Calculated properties

Compound  Case  Functional  Remark  Result
bilayer of MoSSe (Se-Mo-S from the bottom) on MoSSe (S-Mo-Se from the bottom) in AbA AbA stacking  stacking written from the bottom layer up, anion sites capitalized  optB86b-vdW  not checked against measurements; sensitive to the choice of valence shells  total energy minus that of the AbA BcB stacking sequence 66.21 meV per unit cell; interlayer gap Δz between the interfacial atomic planes 3.804 angstrom
bilayer of WSSe (S-W-Se from the bottom) on WSe2 midway between AbA BcB and AbA CaC stacking  anion positions in capital letters, lowest plane first, strained to remove the lattice mismatch  optB86b-vdW  not checked against measurements; sensitive to the choice of valence shells  total energy minus that of the AbA BcB stacking sequence 19.42 meV per unit cell; interlayer gap Δz between the interfacial atomic planes 3.226 angstrom
R-type WSe2 homobilayer midway between the AbA BcB and AbA CaC registries  under -2% biaxial strain, stacking listed bottom to top, anions in uppercase  LDA  not checked against measurements  total energy minus that of the AbA BcB stacking sequence 16.70 meV per unit cell; interlayer gap Δz between the interfacial atomic planes 3.257 angstrom
bilayer of WSSe (Se-W-S from the bottom) on MoSSe (S-Mo-Se from the bottom) in AbA AbA stacking  anion positions in capital letters, lowest plane first, strained to remove the lattice mismatch  LDA  not checked against measurements  total energy minus that of the AbA BcB stacking sequence 62.10 meV per unit cell; interlayer gap Δz between the interfacial atomic planes 3.823 angstrom; Δφ (electrostatic potential in vacuum, above minus below) 36.2 mV
a parallel bilayer of H-MoTe2 in AbA AbA stacking  sites lettered from the bottom, anions in capitals  HSE06-D3(BJ) on r2SCAN+rVV10 geometries  not checked against measurements; sensitive to the layer spacing, which this method didn't relax  total energy minus that of the AbA BcB stacking sequence 179.80 meV per unit cell
bilayer of H-WSTe (S-W-Te from the bottom) on MoSe2 midway between AbA BcB and AbA CaC stacking  anion positions in capital letters, lowest plane first, strained to remove the lattice mismatch  rev-vdW-DF2  not checked against measurements; sensitive to the choice of valence shells  total energy minus that of the AbA BcB stacking sequence 21.72 meV per unit cell; interlayer gap Δz between the interfacial atomic planes 3.165 angstrom
on-top (AbA AbA) configuration of parallel double-layer MoS2  under -1% biaxial strain, stacking listed bottom to top, anions in uppercase  rev-vdW-DF2  not checked against measurements; sensitive to the choice of valence shells  total energy minus that of the AbA BcB stacking sequence 68.67 meV per unit cell; interlayer gap Δz between the interfacial atomic planes 3.634 angstrom
a parallel bilayer of WS2 midway between AbA BcB and AbA CaC stacking  sites lettered from the bottom, anions in capitals  optB86b-vdW  not checked against measurements; sensitive to the choice of valence shells  total energy minus that of the AbA BcB stacking sequence 14.55 meV per unit cell; interlayer gap Δz between the interfacial atomic planes 3.184 angstrom